Calculated properties

When substitutional titanium on the tungsten site in 2H-WS2 (2H polytype, at the measured lattice, charge 0, atom: Ti with 6 S at 2.40 Å, part of the defect) is calculated with PBEsol ΔSCF on r2SCAN geometries (remark: such values missed their lab check, which had only other elements; less sure, as charge may have moved towards the hole), the Ti 2p core-level binding energy shift relative to substitutional Ti on the W site in charge state -2 is 0.85 eV.
When the titanium-calcium pair (Ti_Zr–Ca_Zr) in monoclinic ZrO2 (charge -2, atom: Ti with 7 O at 1.79 to 2.66 Å, part of the defect) is calculated with r2SCAN ΔSCF (remark: such values missed their lab check, which had only other elements), the Ti 2p core-level binding energy shift relative to substitutional Ti on the Zr site in charge state 0 is -0.53 eV, the initial-state component of the Ti 2p XPS chemical shift, referenced to titanium substituting for zirconium in the 0 charge state is -0.74 eV and the final-state component of the Ti 2p CLS (vs. Ti_Zr with q = 0) is 0.21 eV.
When substitutional nickel on the titanium site in rutile (TiO2) (charge 0, atom: Ti with 6 O at 1.93 to 2.00 Å, 3.5 Å from the defect) is calculated with r2SCAN ΔSCF (remark: such values missed their lab check, which had only other elements; metastable, as the same atoms form a lower defect; the ground state's spin is unsure), the ΔEB(Ti 2p) relative to the perfect crystal is -0.04 eV, the initial-state term of ΔEB(Ti 2p) (defective minus perfect crystal) is -0.03 eV and the final-state relaxation contribution to the Ti 2p BE shift from the perfect-lattice value is -0.01 eV.
When the titanium-germanium pair (Ti_Si–Ge_Si) in β-Si3N4 (charge 0, atom: Ti with 4 N at 1.87 to 1.89 Å, part of the defect) is calculated with PBEsol ΔSCF on r2SCAN geometries (remark: such values missed their lab check, which had only other elements), the Ti 2p core-level binding energy shift relative to substitutional Ti on the Si site in charge state 0 is -0.04 eV.
When a Ti atom (bonded to 2 N at 2.07 Å, 3 O at 2.07 to 2.29 Å and 1 F at 2.22 Å; bonded to the added F; in the electrode's outer plane that the polarization points towards) at F on N's site (1.0 Å into the electrode from the electrode's outer plane that the polarization points towards) in a stack of TiN(111)/o-Hf0.5Zr0.5O2/TiN(111) heterostructure with extra O at an areal density of 5.6 nm⁻² is calculated with PBEsol ΔSCF on r2SCAN geometries (remark: atoms' shifts narrowly missed their lab check; one small model of the interface; the oxide has a head-to-head domain wall), the Ti 2p chemical shift relative to the same atom in the absence of the defect is -0.25 eV, the Ti 2p binding-energy shift excluding final-state screening, vs. the same atom with no defect is -0.20 eV and the core-hole screening contribution to the Ti 2p shift with respect to the same atom in the absence of the defect is -0.05 eV.
When a Ti atom (bonded to 5 N at 2.00 to 2.13 Å and 1 F at 2.17 Å; bonded to the added F; 4.1 Å into the electrode from the electrode's other outer plane) at interstitial F (2.3 Å into the electrode from the electrode's outer plane) in a stack of amorphous HfO2 capacitor with TiN(001) electrodes and 5.2 excess O atoms per nm² is calculated with LAK ΔSCF on r2SCAN geometries (remark: atoms' shifts narrowly missed their lab check; one small model of the interface; the stack has a lower, rebuilt form; includes a wider rearrangement of the stack; atoms move off their sites; a lower structure may be missing), the Ti 2p chemical shift relative to the same atom in the absence of the defect is -0.09 eV.
When a Ti atom (bonded to 1 O at 1.80 Å and 4 N at 1.98 to 2.28 Å; 2.3 Å from the defect's centre; in the electrode's outer plane) at an N vacancy (in the electrode's outer plane) in a stack of amorphous Ta2O5 capacitor with TiN(001) electrodes and 5.2 excess O atoms per nm² is calculated with LAK ΔSCF on r2SCAN geometries (remark: atoms' shifts narrowly missed their lab check; one small model of the interface), the Ti 2p chemical shift relative to the same atom in the absence of the defect is -0.27 eV.